When the reaction O-H* + AlMe2(OiPr) → O-AlMe(OiPr)* + CH4 (AlMe2(OiPr) = isopropoxodimethylaluminium) on a-SiO2 with an OH site density of 4.1 sites/nm² (1.45 nm² cell, gas at 10 Pa) is calculated with transition-state theory on r²SCAN+rVV10 (remark: this method missed its lab check on sticking probabilities; one patch of a glass that a learned potential made; the adsorbed and transition states count from slightly different forms of the surface; the slab has a lower form; with estimated vibrations), the log10 of the first-order pre-exponential factor for reaction of the adsorbed species in s⁻¹ at 250 °C is 13.1 and the log10 of the rate constant from the adsorbed state in s⁻¹ at 250 °C is 6.9.